Simulation summary

Q: What does PBEsol+SOC give for Fe3N8 (#166) (spins parallel)?
A: The total magnetic moment per atom is 0.31 Bohr magnetons per atom.

Q: What does TASK give for Co2PtNi3 (P3m1) (-2.4% biaxial strain in the (0001) plane)?
A: The total magnetic moment per atom is 1.05 Bohr magnetons per atom.

Q: What does HSE12s give for NpMn2Ge2 (I4/mmm) (remark: not the ground state)?
A: The total magnetic moment per atom is 2.49 Bohr magnetons per atom.

Task: estimate the DFT (PBEsol) result for VCa2O3 (#71).
Answer: total magnetic moment per atom 0.00 Bohr magnetons per atom